Simulation summary

Formula & Space group & Functional & Colour CIELAB (L*) & Colour CIELAB (a*) & Colour CIELAB (b*) & Colour CIELAB (C*) \\
\hline
Y$_{2}$Ni$_{2}$Ga & Immm, No. 71 & r2SCAN meta-GGA & 78 & -1 & 1 & 1 \\
NbV$_{2}$Ga & P4/mmm, No. 123 & r2SCAN meta-GGA & 80 & -1 & 2 & 2 \\
CoNi & C2/m & r2SCAN meta-GGA & 86 & 0.00 & 1 & 1 \\
Hf$_{4}$ZnGe & P4/mcc, No. 124 & r2SCAN meta-GGA & 74 & 1 & 1 & 1 \\
BaSrIn & Pnma, No. 62 & r2SCAN meta-GGA & 77 & 0.00 & 12 & 12 \\
Sc$_{4}$NiZnGa$_{2}$ & R$\bar{3}$m, No. 166 & r2SCAN meta-GGA & 75 & -1 & 0.00 & 1 \\
TiVMoMn & P4mm, No. 99 & r2SCAN meta-GGA & 80 & 1 & 0.00 & 1 \\
La$_{2}$Pt$_{2}$Bi & P4/mbm, No. 127 & r²SCAN+rVV10 & 74 & 3 & -3 & 4 \\
Pt2InGa & Pmmn & r2SCAN meta-GGA & 77 & 0.00 & 2 & 2 \\
TiPtZn & P$\bar{6}$2m, No. 189 & r2SCAN meta-GGA & 79 & 1 & 2 & 3 \\
Rb2TaPo3O12 & R-3m & r2SCAN meta-GGA & 47 & 2 & -6 & 6 \\
Sc$_{3}$AgAu$_{2}$ & P4/mmm, No. 123 & r2SCAN meta-GGA & 64 & 17 & 2 & 17 \\
SrCa$_{3}$Pt & Cmmm, No. 65 & r2SCAN meta-GGA & 83 & -4 & 17 & 18 \\
AgCuScSe$_{3}$ & Cmcm, No. 63 & r²SCAN+rVV10 & 60 & -2 & -10 & 10 \\
SrIr2GeSi & I4mm & r2SCAN meta-GGA & 70 & -1 & 6 & 6 \\
LaY$_{2}$Cu$_{4}$Ge$_{4}$ & Immm, No. 71 & r2SCAN meta-GGA & 74 & -1 & -2 & 2 \\